Computed values

compound & space group & system & method & calculated energy gap [eV] & measured \\
\hline
BN & Fmm2 & - & r²SCAN+D4 & 4.0 & BN (hexagonal, P63/mmc): band gap 5.9 eV (direct) \\
Bi2C3CaHf4 & P-3m1 & - & r²SCAN+rVV10 & 0.0 & - \\
AlInSe4Si & I222 & - & DD-RSH-CAM with spin-orbit coupling & 3.3 & - \\
CGe8Ni32Si8 & Pm & spin-paired calculation & DFT (r2SCAN) & 0.0 & - \\
H4InO4Rb & I-4 & - & DFT (r2SCAN) & 3.6 & - \\
Ba2BiAlO6 & Fm-3m & - & hybrid DFT (HSE06) & 1.3 & - \\
CeRuC2 & Amm2 & - & r²SCANh & 0.0 & - \\
Br6Cd2Sr & R-3 & - & hybrid DFT (HSE06) & 4.2 & - \\